Q: What does PBEsol on HSE06 geometries give for a nearest-neighbor Cl_O–Ca_Zr pair in m-zirconia (charge -2, spin 1/2, on the O site with 3 Zr at a mean 2.09 Å, about C1 symmetry, nucleus: Zr with 7 O at 2.07 to 2.29 Å, 3.11 Å from the atom with the most spin) (remark: hardly checked against measurements for such a metal; much of the isotropic part may be the PAW potential's error; the isotropic part is numerically unsure by about 3 MHz; the orbital term is left out, and may be large; the isotropic part lacks core polarization)?
A: The isotropic ⁹¹Zr hyperfine coupling a is 24.9 MHz.

Q: What does HSE06 give for C on O's site next to La on Hf's site in HfZrO4 (Pc) (polar orthorhombic phase, Hf and Zr in alternate (001) planes, charge 0, spin 1/2, on the O site with 2 Hf and 2 Zr at a mean 2.19 Å, about C1 symmetry, nucleus: Zr with 7 O at 2.00 to 2.58 Å and 1 C at 2.15 Å, 2.15 Å from the atom with the most spin) (remark: this charge is never the stable one; the isotropic part is numerically unsure by about 3 MHz; the isotropic part lacks core polarization)?
A: The isotropic ⁹¹Zr hyperfine coupling a is 9.40 MHz.